First-principles data

GaN (0001) face covered with adsorbed hydrogen, reaction N2H4(g) + H* → N2H3* + H2(g) (exchange with a surface group; the molecule's H atom bonds to the surface group's H atom, and the rest of the molecule stays on the surface) at a surface Ga atom, θ(H) = 3/4, in-plane cell area 1.05 nm²
functional: r2SCAN+rVV10
remark: not checked against measurements
adsorption energy before reaction (negative if bound): -1.92 eV
reaction energy (from the separated reactants to the separated products): -1.34 eV
reaction energy (from the separated reactants to the adsorbed products, before desorption): -1.55 eV
desorption energy of the gaseous product: 0.22 eV

(0001) surface of β-Si3N4 covered by 6.0 NH2 and 6.0 NH per nm², reaction N-Si(SiCl3)Cl2* + N2H4 → N-Si(SiCl3)Cl(NHNH2)* + HCl (co-reactant's ligand exchange; following N-H* + Si2Cl6 → N-Si(SiCl3)Cl2* + HCl; the grafted Si is bonded to one NH of the surface; SiCl3 = trichlorosilyl), surface supercell of 1.50 nm²
functional: r2SCAN+rVV10
remark: not checked against measurements
adsorption energy before reaction (negative if bound): -0.82 eV
reaction energy (from the separated reactants to the separated products): 0.35 eV
reaction energy (from the separated reactants to the separated products, at the best site found): 0.15 eV
reaction energy (from the separated reactants to the adsorbed products, before desorption): -0.70 eV
desorption energy of the gaseous product: 1.05 eV

Si(110), with one H on each top Si atom, etch step H2O2(g) → H2O (near the surface, with no covalent bond to it) + O (on the site's own Si and its neighbour H), with the surface's Si-H parted (the first reaction of H2O2 near the Si-Si back bond of (*Si)(*SiH)2SiH), 1.25 nm² cell
functional: RPBE//r2SCAN+rVV10
remark: not checked against measurements
adsorption energy before reaction (negative if bound): 0.08 eV
reaction energy (from the separated reactants to the product): -3.82 eV

α-cristobalite SiO2(101) with a single-silanol density of 4.9 nm⁻², reaction O-Y(MeCp)2* + H2O → O-Y(MeCp)(OH)* + MeCpH (co-reactant's ligand exchange; following O-H* + Y(MeCp)3 → O-Y(MeCp)2* + MeCpH; the grafted Y is bonded to one O and one OH of the surface), simulation cell of area 1.63 nm²
functional: rev-vdW-DF2//r2SCAN+rVV10
remark: not checked against measurements; includes a rearrangement of the surface
adsorption energy before reaction (negative if bound): -0.92 eV